First-principles data

compound & space group & functional & K$_{0}$ [GPa] \\
\hline
MgZrCu$_{4}$ & F$\bar{4}$3m & PET-OMat-S (machine-learned potential) & 107 \\